Computed values

α-quartz SiO$_2$, Zr$_\text{Si}$–Al$_\text{Si}$ complex, total magnetization (μB): 2 for q = +1, 1 for q = 0, metastable minimum for q = 0 / r²SCAN (remark: it has rearranged away from the named sites; the same atoms are lower as another defect; one charge would lose its carrier to a band; such energies were too low in their lab check) / vertical emission energy for radiative capture of an electron by the defect in charge state +1: 4.42 eV / vertical photoionisation energy for hole release from charge state +1: 2.18 eV
Si, Te$_\text{Si}$–Pt$_\text{Si}$ complex, spin-polarized, total moment 1 μB at charge state +1 and 0 μB at charge state 0 / r²SCAN (remark: the spin is unsure; such energies were too low in their lab check) / vertical emission energy for radiative capture of an electron by the defect in charge state +1: 0.20 eV / vertical photoionisation energy for electron release from charge state 0: 0.49 eV / vertical optical emission energy, defect to valence band, charge 0 before capture: 0.29 eV / vertical photoionisation energy for hole release from charge state +1: 0.57 eV
monoclinic ZrO$_2$ [P2$_1$/c, No. 14], Ir$_\text{Zr}$ defect, spin-polarized, total moment 1 μB at charge state -2 and 0 μB at charge state -3 / HISS (remark: one charge is never the lowest (negative U); the host also self-traps holes; such values missed their lab check) / vertical optical emission energy, defect to valence band, charge -3 before capture: 3.80 eV / vertical photoionisation energy for hole release from charge state -2: 5.86 eV
cubic Y$_2$O$_3$ [Ia$\bar{3}$, No. 206], Cu$_\text{Y}$ defect, 6-coordinate Y site, mean Y–O bond length 2.28 Å, spin-only moments 2 μB (charge 0) and 1 μB (charge -1), charge -1 in a higher-lying local minimum / DD-r2SCAN (remark: such values missed their lab check) / vertical emission energy for radiative capture of an electron by the defect in charge state 0: 3.32 eV / vertical photoionisation energy for electron release from charge state -1: 5.85 eV